With DD-RSH-CAM, we obtain for a Ba substitutional on Nb in zeta-Nb2O5 a nearest-neighbor Ba-O distance (charge state -1) of 2.43 Å, a Ba displacement from the ideal lattice site, charge state -1 of 0.55 Å, a nearest-neighbor Ba-O distance (charge state -3) of 2.44 Å and a Ba displacement from the ideal lattice site, charge state -3 of 0.48 Å.